SbF3 (P213, #198) by r2SCAN+D4 -> net magnetic moment 0.00 μB/atom
Rb3W2I9 (R3m) by r2SCAN+rVV10 -> net magnetic moment 0.00 μB/atom
CaY (Pm-3m) by DFT-PBE -> net magnetic moment 0.00 μB/atom
Cs2SrBr2Cl2 (I4/mmm, #139) by r2SCAN+rVV10 -> net magnetic moment 0.00 μB/atom
K2WTcO6 (Fm-3m, #225) by r2SCAN+U -> net magnetic moment 0.00 μB/atom
BaPbBeO4 (Pnma) by DFT (r2SCAN) -> net magnetic moment 0.00 μB/atom
KNaCoO3 (C2/c, #15) by r2SCAN+U -> net magnetic moment 0.00 μB/atom
antiperovskite Sc3AlN by DFT-PBE -> net magnetic moment 0.00 μB/atom